HISS predicts that rhombohedral SrMgSe2 (space group R-3m, no. 166) has a theoretical band gap of 3.58 eV.
HSE06 predicts that monoclinic Cs2BaI4 (space group C2/m, no. 12) has a theoretical band gap of 4.46 eV.